Computed values

crystal & symmetry & case & theory & mean surface energy [J/m²] & mean tensile surface stress averaged over directions [N/m] \\
\hline
cubic Pb$_{7}$SnTe$_{8}$ & No. 225 & (311) surface plane, terminated by half a plane of Pb, with half a plane of Te, PbSn (out of Pb$_{3}$Sn) and 4 Te beneath and, on the other side, terminated by 2 Pb (out of Pb$_{3}$Sn), with half a plane of Te, half a plane of Pb and 4 Te beneath & r2SCAN+rVV10 & 0.43 & 0.2 \\